Calculated properties

Crystal & Symmetry & Case & Functional & Result \\
\hline
monoclinic Pt$_2$SSe$_3$ & P2/m & 2D sheet, 2 layers thick & rev-vdW-DF2 & electron affinity χ 4.91 eV \\
BaSrCaReS6 & I-4 & - & GGA-PBEsol & calculated density 4.591 g/cm³; mean distance to the closest neighbouring atom 2.523 angstrom; a-axis length 6.733 angstrom; unit-cell parameter c 10.27 angstrom; Ba–neighbour distance averaged over the 8 closest atoms 3.277 angstrom; Sr–neighbour distance averaged over the 8 closest atoms 3.163 angstrom \\